DFT results

| Compound | Space group | System | Method | Remark | Result |
|---|---|---|---|---|---|
| Nb2O7Rb2Sr | I4/mmm | - | r²SCAN | - | depth of the hole polaron level 1.96 eV; hole self-trapping energy 0.74 eV; depth of the self-trapped hole level on O 1.96 eV |
| GeV | P213 | - | r²SCAN | - | calculated Eg 0.0 eV |
| In3Se4 | R-3m | - | GGA-PBEsol | - | shear modulus μ 17 GPa; Young's modulus E 44 GPa |
| Cd2PmSn | P4/mmm | (112) slab | r²SCAN | - | work function Φ 3.5 eV |
| Bi14MoO24 | P1 | Sn_Bi defect | the study of a defect in HSE06 (with r²SCAN's lattice and size correction) | - | donor level below the CBM (HSE06) 1.14 eV; defect acceptor ionization energy EA − EV calculated with HSE06 2.77 eV; HSE06 depth of the defect's deepest level from the nearer band edge 1.14 eV |
| InSbSi2 | I-42d | (112) slab | r²SCAN+rVV10 | - | surface energy σ 0.8 J m-2 |
| NiRb2Se4Ta | C2/c | - | r²SCAN+rVV10 | - | calculated Eg 0.6 eV |
| CaCu2O3 | Pmmn | (110) slab | r²SCAN | - | ΔE_ads of undissociated H2O at the r²SCAN level -1.00 eV |
| CuNdS3Sr | Pnma | - | DD-r²SCANH | 4f levels left out | smallest vertical gap relative to the band gap Eg, both from DD-r2SCANH 0.00 eV |
| CeO6Sr2Ta | C2/m | - | r²SCAN+rVV10 | - | density 6.64 g cm⁻³; E_hull (compound itself excluded from the hull) 15 meV atom⁻¹; atomisation energy per atom 6.78 eV per atom |
| AgZnInTe3 | C2221 | - | a search for surface states (r²SCAN) | may differ on a face or cut of like energy | calculated portion of the bandgap spanned by surface states 0.00 eV; calculated in-gap extent of occupied surface states above the bulk VBM 0.00 eV; calculated extent of unoccupied surface states into the band gap 0.00 eV |
| Al4V2O9 | P-3c1 | (01-12) surface | r²SCAN+U | - | Ead of CO on a metal(loid) cation -0.96 eV |
| zinc-blende NY | - | (331) slab | r²SCAN | may be polar | surface energy σ 1.7 J m-2 |
| As4Cd2GeSi | I-4 | - | HSE | - | calculated Eg^dir 0.93 eV; density 5.27 g cm⁻³; E_hull (compound itself excluded from the hull) 0 meV atom⁻¹ |
| MoSe8W3 | P-6m2 | As_Se defect | the study of a defect (r²SCAN+rVV10, against HSE06's band edges) | - | formation energy of the defect with the Fermi level at mid-gap, under growth conditions that favour it 0.24 eV |
| Cd4CrSe16Zn11 | I222 | - | r²SCAN | - | formation energy from the elements -0.8 eV per atom |
| Se4Sn3Sr | R-3m | - | a search for surface states (r²SCAN+rVV10) | - | calculated portion of the bandgap spanned by surface states 0.00 eV; calculated in-gap extent of occupied surface states above the bulk VBM 0.00 eV; calculated extent of unoccupied surface states into the band gap 0.00 eV |
| Pb2ZrTiO6 | P4mm | - | HSE | - | formation energy from the elements -2.5 eV per atom |
| AlB2BiO6 | R-3 | - | r²SCAN | - | bulk modulus K 172 GPa |
| Fe15ScTi16 | Fm-3m | - | r²SCAN | - | formation energy from the elements -0.2 eV per atom |
| ScTeI | Pmmn | - | rev-vdW-DF2 | - | formation energy from the elements -1.3 eV per atom |
| Co3ScZn9 | C2/m | - | r²SCAN | the magnetic order is undecided | magnetic moment 0.3 μ_B/atom |
| KMo3Se3 | P63/m | - | r²SCAN | - | density 5.71 g cm⁻³; E_hull (compound itself excluded from the hull) -113 meV atom⁻¹; atomisation energy per atom 4.46 eV per atom |
| Bi3InS6 | R3m | - | r²SCAN+rVV10 | - | shear modulus μ 17 GPa; Young's modulus E 43 GPa |
| F6HgMg2 | P-31m | v_F[0] defect, fluorine chemical potential at its upper limit | r²SCAN+rVV10 | - | formation energy E_f 4.9 eV |
| perovskite CrErO3 | - | - | r²SCAN+U+rVV10, without spin-orbit coupling, averaged at 300 K, over all directions | - | average hole effective mass 3.75 mₑ |
| Ga16Ge8S7Se | I-4 | (213) slab | r²SCAN | - | surface energy σ 0.8 J m-2 |
| AgNaSb2 | Cmcm | - | r²SCAN+rVV10 | - | magnetic moment 0.0 μ_B/atom |
| AlAsGa2Se3 | Cm | (201) slab | r²SCAN | may be polar | surface energy σ 0.5 J m-2 |
| La2ScSi2 | P4/mbm | (110) slab | r²SCAN+rVV10 | - | work function Φ 2.9 eV |
| N31NiSi16 | R3 | - | PBE0 | the magnetic order is undecided | largest site-resolved magnetic moment 0.41 μB; volume magnetization μ0M 0.03 T |
| PbRh3S2Tl | R-3m | - | r²SCAN+rVV10 | - | magnetic moment 0.0 μ_B/atom |